gadolinium-doped wurtzite Al0.67Sc0.33N (4.17% of cation sites), stress-free, Al30Sc16Gd2N48 SQS supercell, one configuration; r2SCAN+rVV10 (remark: the same calculation in HSE06 missed its lab check; 4f levels left out); calculated E_g (counting any defect levels): 3.58 eV
Er-doped zinc-blende GaN (50% of cations replaced), stress-free, Ga24Er24N48 SQS supercell, one configuration; DFT-r2SCAN (remark: the same calculation in HSE06 missed its lab check; 4f levels left out); calculated E_g (counting any defect levels): 2.10 eV
α-PbO2-type TiO2 with 1 Ga for Ti and 1 V for Ti in 8 formula units, lowest arrangement found, stress-free, space group P1; HSE06 on r2SCAN+rVV10 geometries (remark: not checked against measurements; the α-PbO2-type cell's phonons weren't tested); calculated E_g: 3.58 eV
boron-doped wurtzite GaN (2.08% of cation sites), stress-free, Ga47BN48 SQS supercell, one configuration; DFT-PBEsol (remark: the same calculation in HSE06 missed its lab check); calculated E_g (counting any defect levels): 1.94 eV
perovskite-phase SrTiO3 with Hf occupying 1 of the Ti sites in 4 formula units, (110)-oriented film under -2% biaxial strain, space group P1; DD-PBE0 on r2SCAN+rVV10 geometries (remark: not checked against measurements; for one orientation of the dopants); calculated E_g: 3.98 eV
polar orthorhombic (Pca21) HfO2 with Gd on 12.5% of the cation sites and Ta on 12.5% of the cation sites, stress-free, one quasi-random Hf24Gd4Ta4O64 cell; HSE06 on r2SCAN+rVV10 geometries (remark: not checked against measurements; 4f levels left out); calculated E_g (counting any defect levels): 5.22 eV
(001)-oriented anatase TiO2/SiO2 superlattice, alternating 3 and 1 cation planes, zero stress, space group C2; DD-PBE0 on r2SCAN+rVV10 geometries (remark: not checked against measurements); calculated E_g: 3.69 eV
Lu-doped zinc-blende GaN (8.33% of cations replaced), stress-free, Ga44Lu4N48 SQS supercell, one configuration; DFT-PBEsol (remark: the same calculation in HSE06 missed its lab check); calculated E_g (counting any defect levels): 1.82 eV
(010)-oriented 180° domain boundary in polar orthorhombic ZrO2, space group Pca2_1, tetragonal displacement pattern conserved, polar layers translated by 1/2 unit cell, (ε_a, ε_b) = (+3%, 0%) perpendicular to P; r2SCAN+rVV10 (remark: not checked against measurements); calculated E_g (of a single domain, on the supercell's k-mesh): 4.37 eV; calculated E_g (with the walls, on the supercell's k-mesh): 4.37 eV; valence band maximum relative to that of a single domain: 0.02 eV; conduction band edge relative to a single domain's: 0.02 eV
tetragonal Hf0.75Zr0.25O2 (P42/nmc), stress-free, Hf24Zr8O64 SQS supercell, one configuration; HSE06 on r2SCAN+rVV10 geometries; calculated E_g: 6.12 eV
gadolinium-doped HfO2 in the polar Pca2_1 phase, Gd on 6.25% of cation sites with compensating V_O on 1.56% of O sites, (001) film, +3% biaxial strain, one Hf30Gd2O63 SQS; r2SCAN+rVV10 (remark: not checked against measurements; 4f levels left out); calculated E_g (counting any defect levels): 3.85 eV
(110)-oriented 180° domain boundary in polar orthorhombic Hf0.5Zr0.5O2, space group Pca2_1, with the tetragonal pattern reversed and the polar layers in register, cations ordered in planes that alternate along c; HSE06 on r2SCAN+rVV10 geometries (remark: not checked against measurements); calculated E_g (of a single domain, on the supercell's k-mesh): 5.63 eV; calculated E_g (with the walls, on the supercell's k-mesh): 5.66 eV; valence band maximum relative to that of a single domain: -0.02 eV; conduction band edge relative to a single domain's: 0.00 eV